First-principles data

At the DFT (r2SCAN) level, Zn incorporated on the Ge sublattice (ZnGe) in Sr2Ir2GaGe in No. 99 (on 1 of 4 sublattice sites) shows a near-Fermi-level density of states (DOS, window half-width ≈ 0.4 eV) of 0.391 states/eV per atom.